Computed values

Compound, Case, Theory, Remark, "O 1s binding energy shift in the initial-state approximation, relative to the O mean in the pristine film [eV]", "O 1s binding energy shift without final-state effects, relative to the same atom in the absence of the defect [eV]"
"indium gallium oxide (amorphous, 1 In per 5 Ga)", "O atom (bonded to 3 Ga; 2.85 Å from the defect) at an O vacancy (charge +2; the missing O was bonded to 3 Ga; nearest metals Ga at 2.0 Å, Ga at 2.1 Å, Ga at 2.5 Å, In at 3.0 Å and Ga at 3.3 Å)", r²SCAN, "not checked against measurements; a learned potential made the glass; without the cell's charged background, about 0.2 eV higher per unit of positive charge; with the core hole its sign may differ", 0.67, 0.16
amorphous In-Ga-Zn-O (In:Ga:Zn = 2:1:2), "O atom (bonded to 1 In, 1 Ga and 2 Zn; 3.23 Å from the defect) at interstitial H (charge -1; as a hydroxyl; nearest metals Zn at 2.4 Å, Ga at 2.5 Å, Ga at 2.6 Å, In at 2.8 Å and Ga at 2.8 Å)", r²SCAN, "not checked against measurements; a learned potential made the glass; the structure isn't a minimum in HSE06; it may ionize in a larger cell; metals trap two of the electrons, and in HSE06 such forms are almost never as stable as charge +1; includes a lasting rearrangement of the glass; without the cell's charged background, about 0.2 eV higher per unit of positive charge; with the core hole its sign may differ", -0.01, -0.25
amorphous In-Ga-Zn oxide (In:Ga:Zn = 5:1:6), "O atom (bonded to 1 In and 3 Zn; 3.33 Å from the defect) at an O vacancy holding one H (charge -1; as H on metal; the missing O was bonded to 1 In, 1 Ga and 1 Zn; nearest metals Ga at 1.6 Å, In at 2.2 Å, Zn at 2.9 Å, In at 3.3 Å and In at 3.5 Å)", r²SCAN, "not checked against measurements; a learned potential made the glass; it may ionize in a larger cell; metals trap two of the electrons, and in HSE06 such forms are almost never as stable as charge +1; without the cell's charged background, about 0.2 eV higher per unit of positive charge; with the core hole its sign may differ", -0.10, -0.18
"indium zinc oxide (amorphous, 1 In per 1 Zn)", "O atom (bonded to 1 In and 3 Zn; 3.24 Å from the defect) at interstitial H (charge -1; as a hydroxyl; nearest metals Zn at 2.2 Å, Zn at 2.4 Å, In at 2.6 Å, In at 2.6 Å and In at 2.7 Å)", r²SCAN, "not checked against measurements; a learned potential made the glass; metals trap two of the electrons, and in HSE06 such forms are almost never as stable as charge +1; includes a lasting rearrangement of the glass; without the cell's charged background, about 0.2 eV higher per unit of positive charge; with the core hole its sign may differ", -0.07, -0.12
"gallium zinc oxide (amorphous, 1 Ga per 2 Zn)", "O atom (bonded to 1 Ga and 3 Zn; 3.12 Å from the defect) at interstitial H (charge +1; as a hydroxyl; nearest metals Zn at 2.5 Å, Zn at 2.7 Å, Zn at 2.8 Å, Ga at 2.8 Å and Ga at 3.1 Å)", r²SCAN, "not checked against measurements; a learned potential made the glass; includes a lasting rearrangement of the glass; without the cell's charged background, about 0.2 eV higher per unit of positive charge; with the core hole its sign may differ", -0.16, 0.28
amorphous In-Ga-Zn-O (In:Ga:Zn = 2:2:1), "O atom (bonded to 3 In and 1 Ga; 3.66 Å from the defect) at interstitial H (charge +1; as a hydroxyl; nearest metals In at 2.6 Å, Ga at 2.6 Å, In at 2.7 Å, Ga at 2.7 Å and Ga at 3.0 Å)", r²SCAN, "not checked against measurements; a learned potential made the glass; without the cell's charged background, about 0.2 eV higher per unit of positive charge; with the core hole its sign may differ", 0.31, 0.04
amorphous In-Ga-Zn oxide (In:Ga:Zn = 3:1:1), "O atom (bonded to 3 In and 1 Zn; 3.91 Å from the defect) at interstitial H (charge -1; as H on metal; nearest metals In at 1.9 Å, In at 1.9 Å, Ga at 2.7 Å, Zn at 3.0 Å and Zn at 3.0 Å)", r²SCAN, "not checked against measurements; a learned potential made the glass; usually not the lowest form at this charge; includes a lasting rearrangement of the glass; without the cell's charged background, about 0.2 eV higher per unit of positive charge; with the core hole its sign may differ", 0.17, -0.06
"indium zinc oxide (amorphous, 1 In per 5 Zn)", "O atom (bonded to 4 Zn; 2.86 Å from the defect) at interstitial H (charge -1; as H on metal; nearest metals Zn at 1.6 Å, Zn at 1.7 Å, Zn at 2.4 Å, Zn at 2.6 Å and Zn at 3.1 Å)", r²SCAN, "not checked against measurements; a learned potential made the glass; usually not the lowest form at this charge; without the cell's charged background, about 0.2 eV higher per unit of positive charge; with the core hole its sign may differ", -0.31, 0.04
a-InGaZnO4, "O atom (bonded to 1 Ga and 3 Zn; to 1 Ga and 2 Zn without the defect; 2.62 Å from the defect) at an O vacancy holding one H (charge -1; as H on metal; the missing O was bonded to 2 Ga and 1 Zn; nearest metals In at 2.0 Å, In at 2.1 Å, In at 2.4 Å, Ga at 2.8 Å and Ga at 3.5 Å)", r²SCAN, "not checked against measurements; a learned potential made the glass; it may ionize in a larger cell; metals trap two of the electrons, and in HSE06 such forms are almost never as stable as charge +1; without the cell's charged background, about 0.2 eV higher per unit of positive charge; with the core hole its sign may differ", -0.21, 0.46
amorphous In-Ga-Zn oxide (In:Ga:Zn = 1:3:2), "O atom (bonded to 3 Ga and 1 Zn; 2.67 Å from the defect) at an O vacancy holding one H (charge -1; as H on metal; the missing O was bonded to 1 Ga and 3 Zn; nearest metals Ga at 1.6 Å, Zn at 1.6 Å, Ga at 2.0 Å, Ga at 3.2 Å and Ga at 3.3 Å)", r²SCAN, "not checked against measurements; a learned potential made the glass; it may ionize in a larger cell; metals trap two of the electrons, and in HSE06 such forms are almost never as stable as charge +1; without the cell's charged background, about 0.2 eV higher per unit of positive charge; with the core hole its sign may differ", 0.61, -0.23
amorphous Ga-Zn oxide (Ga:Zn = 1:5), "O atom (bonded to 1 Ga and 2 Zn; 2.95 Å from the defect) at interstitial H (charge -1; as H on metal; nearest metals Zn at 1.6 Å, Zn at 1.8 Å, Zn at 1.9 Å, Zn at 3.3 Å and Zn at 3.4 Å)", r²SCAN, "not checked against measurements; a learned potential made the glass; usually not the lowest form at this charge; without the cell's charged background, about 0.2 eV higher per unit of positive charge; with the core hole its sign may differ", -0.48, -0.09
amorphous In-Ga-Zn-O (In:Ga:Zn = 4:1:1), "O atom (bonded to 4 In; 2.94 Å from the defect) (the lower in shift of 2 such) at interstitial H (charge +1; as a hydroxyl; nearest metals In at 2.5 Å, In at 2.6 Å, In at 2.8 Å, Ga at 3.1 Å and In at 3.1 Å)", r²SCAN, "not checked against measurements; a learned potential made the glass; without the cell's charged background, about 0.2 eV higher per unit of positive charge; with the core hole its sign may differ", -0.41, 0.17
amorphous In-Ga-Zn-O (In:Ga:Zn = 4:2:3), "O atom (of a hydroxyl; neighbours Ga at 1.84 Å (which has 4 O), Zn at 1.93 Å (4 O); H at 1.039 Å; 1.04 Å from the defect) at interstitial H (charge -1; as a hydroxyl; nearest metals Ga at 2.2 Å, Zn at 2.2 Å, Ga at 2.5 Å, Zn at 2.6 Å and In at 3.1 Å)", r²SCAN, "not checked against measurements; a learned potential made the glass; metals trap two of the electrons, and in HSE06 such forms are almost never as stable as charge +1; includes a lasting rearrangement of the glass; without the cell's charged background, about 0.2 eV higher per unit of positive charge; with the core hole its sign may differ", -0.10, -0.42
"gallium zinc oxide (amorphous, 5 Ga per 1 Zn)", "O atom (bonded to 2 Ga and 1 Zn; 2.84 Å from the defect) at an O vacancy (charge +2; the missing O was bonded to 3 Ga and 1 Zn; nearest metals Ga at 1.9 Å, Zn at 2.4 Å, Ga at 2.4 Å, Ga at 2.5 Å and Ga at 3.2 Å)", r²SCAN, "not checked against measurements; a learned potential made the glass; without the cell's charged background, about 0.2 eV higher per unit of positive charge; with the core hole its sign may differ", -0.03, 0.16
"indium zinc oxide (amorphous, 1 In per 3 Zn)", "O atom (bonded to 4 Zn; 3.74 Å from the defect) at interstitial H (charge +1; as a hydroxyl; nearest metals Zn at 2.3 Å, Zn at 2.3 Å, Zn at 2.5 Å, Zn at 2.5 Å and In at 2.6 Å)", r²SCAN, "not checked against measurements; a learned potential made the glass; without the cell's charged background, about 0.2 eV higher per unit of positive charge; with the core hole its sign may differ", 0.51, 0.41
"indium zinc oxide (amorphous, 5 In per 1 Zn)", "O atom (bonded to 4 In; 3.11 Å from the defect) at an O vacancy (charge +2; the missing O was bonded to 3 In and 1 Zn; nearest metals Zn at 2.5 Å, In at 2.6 Å, In at 2.7 Å, In at 2.7 Å and In at 3.0 Å)", r²SCAN, "not checked against measurements; a learned potential made the glass; without the cell's charged background, about 0.2 eV higher per unit of positive charge; with the core hole its sign may differ", 0.94, 0.25